Computed values

DFT (r2SCAN) predicts that VCrPt2 (P4/mmm) has an interband ε2 (0.5 eV) of 32, an interband ε2 (0.75 eV) of 30, an interband ε2 (1 eV) of 35, an interband ε2 (1.25 eV) of 34, an interband ε2 (1.5 eV) of 32 and an interband ε2 (2 eV) of 29.

DFT (r2SCAN) gives SrRuGa (P4/nmm) an interband ε2 (3 eV) of 11 and an interband ε2 (5 eV) of 4.7.